DFT results

amorphous InGaZnO4 (cooled at 270 K/ps), O atom (bonded to 1 In, 1 Ga and 1 Zn at 1.84 to 2.17 Å), defect-free, quenched sample 2 | r2SCAN with semicore states (remark: such values missed their lab check; a learned potential made the glass) | quadrupole coupling C_Q of ¹⁷O: 5.86 MHz